Computed values

formula  space group  method  result
RuBr$_{2}$F  Immm  r²SCAN+rVV10  site-projected magnetic moment of Ru 0.60 μ_B; site-projected magnetic moment of F 0.09 μ_B
Ag$_{2}$FeF$_{6}$  C2/m  DFT (r2SCAN)  site-projected magnetic moment of Ag -0.20 μ_B; site-projected magnetic moment of Fe 3.74 μ_B